DFT results

the bands' velocities (r2SCAN, with PBEsol's spin-orbit correction) predicts that SnTeZr (P4/nmm, #129) has a Drude plasma frequency from r2SCAN, SOC-corrected where applicable of 1.91 eV.